Sr3TeO6 (No. 148) by PBEsol → calculated Eg (direct) 3.67 eV
ordered Mg0.25Zn0.75O(1 0 0) (No. 31) by r2SCAN → surface energy γ 1.26 J m⁻²